DFT results

MACE-MPA-0 (machine-learned potential) gives Ti3MoAl4 (C2) a formation energy of -0.3 eV/atom.
DFT-r2SCAN predicts that NaAlSi (No. 194) has a formation energy of -0.1 eV/atom.
SevenNet-0 (machine-learned potential) gives ScZn$_2$ (No. 189) (remark: doubtful: it relaxed to a cell whose proportions differ from the given one's by over 8%) a formation energy of -0.4 eV/atom.
DFT-PBEsol gives YGaO$_2$Se (No. 99) a formation energy of -2.3 eV/atom.
WC predicts that RbSnSb (No. 160) has a formation energy of -0.4 eV/atom.
rev-vdW-DF2 predicts that Sr$_4$CoAu (No. 123) has a formation energy of -0.1 eV/atom.
RPA@r²SCAN predicts that magnesium orthogermanate (No. 227) has a formation energy of -2.7 eV/atom.
DFT-r2SCAN predicts that HfRhPtMg (No. 119) has a formation energy of -1.0 eV/atom.
DFT-HSE06 gives WRh (P4/mmm) (remark: doubtful: it includes the strain energy of another functional's geometry) a formation energy of -0.2 eV/atom.
BLYP predicts that Y2ZrN3 (P-3m1) has a formation energy of -1.8 eV/atom.
vdW-DF predicts that TiAl3 (P63/mmc) (remark: doubtful: it includes the strain energy of another functional's geometry) has a formation energy of -0.3 eV/atom. As measured, TiAl3 (I4/mmm) has a formation enthalpy of -34 kcal/mol.
DFT-r2SCAN predicts that Ga$_3$Sb$_2$As (No. 2) has a formation energy of -0.2 eV/atom.
DFT (LDA) predicts that Sc2Se2O6ClF (Pm) (remark: doubtful: it includes the strain energy of another functional's geometry) has a formation energy of -2.3 eV/atom.
DFT-r2SCAN predicts that Li$_3$Lu$_2$ScTe$_6$ (No. 162) has a formation energy of -1.4 eV/atom.
r²SCAN+rVV10 gives MgAl2Se4 (R-3m) a formation energy of -1.1 eV/atom.
rSCAN predicts that CsRb$_2$At$_3$ (No. 164) has a formation energy of -1.7 eV/atom.
r²SCAN+D4 gives CdZnS$_2$ (No. 8) (remark: doubtful: it includes the strain energy of another functional's geometry) a formation energy of -0.9 eV/atom.
DFT-HSE06 predicts that Hf$_4$ZnN$_2$S (No. 187) (remark: doubtful: it includes the strain energy of another functional's geometry) has a formation energy of -1.3 eV/atom.
DFT-PBEsol predicts that MgHfNiZn (F-43m) has a formation energy of -0.3 eV/atom.
PET-OMAD-S (machine-learned potential) predicts that VNbC (R3m) has a formation energy of -0.5 eV/atom.
DFT-PBEsol gives Y$_2$ZnAl$_3$ (No. 194) a formation energy of -0.5 eV/atom.
DFT-PBEsol gives KRhSSe (No. 160) a formation energy of -0.8 eV/atom.
DFT-r2SCAN gives Cd$_6$S$_2$SeTe$_3$ (No. 156) a formation energy of -0.6 eV/atom.
DFT-r2SCAN predicts that ZnCd$_2$O$_3$ (No. 36) has a formation energy of -1.3 eV/atom.